## V2CO (I41/amd), at the lattice parameters of Ti2CO
DFT-r2SCAN results
mean nearest-neighbor separation: 2.005 Å
average V-site bond length (6 nearest neighbors): 2.160 Å

## tin nitride (Sn3N4) (Pnma), at the lattice parameters of Zr3N4
DFT-r2SCAN results
mean nearest-neighbor separation: 2.105 Å
avg. 1NN shell distance (Sn site): 2.271 Å

## zinc-blende GaN (F-43m), -3% biaxial strain in the (110) plane, other dimensions held
DFT-r2SCAN results
mean nearest-neighbor separation: 1.907 Å
shortest Ga–neighbor distance in the first coordination shell: 1.907 Å
d_max from Ga to its first coordination shell: 1.918 Å

## Ag-Sn compound AgSn2 (Fm-3m), at the lattice parameters of CuSn2
DFT-r2SCAN results
mean nearest-neighbor separation: 2.783 Å
average Ag-site bond length (8 nearest neighbors): 2.783 Å

## lanthanum aluminum telluride (La2AlTe) (P4/mmm), at the lattice parameters of La2GaTe
DFT-r2SCAN results
mean nearest-neighbor separation: 3.202 Å
average Al-site bond length (6 nearest neighbors): 3.205 Å

## tantalum zirconium carbide (TaZrC2) (R3m), at the lattice parameters of TaNbC2
DFT-PBEsol results
mean nearest-neighbor separation: 2.192 Å
average Zr-site bond length (6 nearest neighbors): 2.297 Å

## silver copper thallium telluride (AgCuTl2Te4) (I-4), at the lattice parameters of AgCuIn2Te4
DFT-r2SCAN results
mean nearest-neighbor separation: 2.653 Å
average Tl-site bond length (4 nearest neighbors): 2.876 Å

## magnesium zinc tin oxide (Mg3Zn3SnO8) (C2/m), at the lattice parameters of Mg3Zn3GeO8
DFT-r2SCAN results
mean nearest-neighbor separation: 2.071 Å
average Sn-site bond length (6 nearest neighbors): 2.033 Å

## SrNbO2 (C2/m), on the lattice of SrVO2
DFT-PBEsol results
mean nearest-neighbor separation: 2.246 Å
average Nb-site bond length (6 nearest neighbors): 2.200 Å

## lutetium aluminum silicide (LuAl2Si2) (P-3m1), +1.6% biaxial strain parallel to (0001), zero out-of-plane strain
DFT-r2SCAN results
mean nearest-neighbor separation: 2.601 Å
shortest Si–neighbor distance in the first coordination shell: 2.517 Å
d_max from Si to its first coordination shell: 2.525 Å

## Mg-Y-Sc compound Mg2Y3Sc (P4/mmm), uniaxial [100] strain of +3%, laterally clamped
DFT-r2SCAN results
mean nearest-neighbor separation: 3.355 Å
shortest Y–neighbor distance in the first coordination shell: 3.348 Å
d_max from Y to its first coordination shell: 4.166 Å

## ordered Sr2LaAl0.5In0.5O (I4/mmm), at the lattice parameters of Ca4La2AlInO2
DFT-r2SCAN results
mean nearest-neighbor separation: 2.651 Å
average Sr-site bond length (2 nearest neighbors): 2.428 Å

## MgBi2HfO6 (R3), +3% shear strain between [11-20] and [0001]
DFT-HSE06 results
mean nearest-neighbor separation: 2.071 Å
shortest O–neighbor distance in the first coordination shell: 2.017 Å
d_max from O to its first coordination shell: 2.680 Å

## rutile tin dioxide, [001]–[110] shear strain: +1.2%
DFT-HSE06 results
mean nearest-neighbor separation: 2.056 Å
shortest Sn–neighbor distance in the first coordination shell: 2.053 Å
d_max from Sn to its first coordination shell: 2.067 Å

## stannite-type CuMn2InSe4 (I-42m), -2.25% biaxial strain in the (001) plane, other dimensions held
DFT-HSE06 results
mean nearest-neighbor separation: 2.463 Å
shortest Mn–neighbor distance in the first coordination shell: 2.518 Å
d_max from Mn to its first coordination shell: 2.518 Å

## HfMnAu4 (C2/m), +4.5% shear strain between [010] and [100]
DFT-r2SCAN results
mean nearest-neighbor separation: 2.785 Å
shortest Mn–neighbor distance in the first coordination shell: 2.760 Å
d_max from Mn to its first coordination shell: 2.943 Å

## ordered AgBa0.5Sr0.5Sb (P-4m2), at the lattice parameters of Na2BaSrSb2
DFT-r2SCAN results
mean nearest-neighbor separation: 3.350 Å
average Ag-site bond length (4 nearest neighbors): 3.370 Å

## Nb-V-Zn compound NbV2Zn3 (C2/m), at the lattice parameters of NbV2Al3
DFT-r2SCAN results
mean nearest-neighbor separation: 2.669 Å
average Zn-site bond length (12 nearest neighbors): 2.769 Å

## CMo2 (P-3m1), +1.5% biaxial strain parallel to (10-10), zero out-of-plane strain
DFT-r2SCAN results
mean nearest-neighbor separation: 2.118 Å
shortest Mo–neighbor distance in the first coordination shell: 2.118 Å
d_max from Mo to its first coordination shell: 2.131 Å

## Ti4O (Pm-3m), on the lattice of Zr4O
DFT-r2SCAN results
mean nearest-neighbor separation: 2.463 Å
avg. 1NN shell distance (Ti site): 2.903 Å

## BiCaO2Cl (Cmcm), at the lattice parameters of PbBiO2Cl
DFT-r2SCAN results
mean nearest-neighbor separation: 2.467 Å
average Ca-site bond length (4 nearest neighbors): 2.330 Å

## half-Heusler SnAuSc, uniaxial [001] strain of -3%, laterally clamped
DFT-r2SCAN results
mean nearest-neighbor separation: 2.774 Å
shortest Au–neighbor distance in the first coordination shell: 2.774 Å
d_max from Au to its first coordination shell: 2.774 Å

## Ca-Mg-Zn compound CaMgZn (I4mm), at the lattice parameters of CaMgCu
DFT-r2SCAN results
mean nearest-neighbor separation: 2.885 Å
average Zn-site bond length (12 nearest neighbors): 3.095 Å

## sodium lithium yttrium phosphide (NaLi2YP2) (P-3m1), at the lattice parameters of NaLi2YAs2
DFT-r2SCAN results
mean nearest-neighbor separation: 2.660 Å
average P-site bond length (3 nearest neighbors): 2.536 Å